La-Rh-Ir-Au compound La8Rh3IrAu4 (#166) by DFT (r2SCAN) => states at Fermi level with spin-orbit coupling 0.43 per eV per atom